Computed values

We ran RPBE on Ag impurity at the Σ9 (114)[1-10] symmetric tilt grain boundary in body-centered cubic Mo (Γ = 1/0.84 atoms/nm²) (remark: only its sign in r2SCAN was checked against measurements) and found that its Rice-Wang change in work of separation per solute atom, solute left in its as-cleaved position (negative if embrittling) is -0.94 eV.
We ran RPBE on boron at the Σ3 (111)[1-10] symmetric tilt grain boundary in fcc copper (Γ = 1/0.66 atoms/nm²) (remark: only its sign in r2SCAN was checked against measurements) and found that its Rice-Wang change in work of separation per solute atom, solute left in its as-cleaved position (negative if embrittling) is -0.23 eV.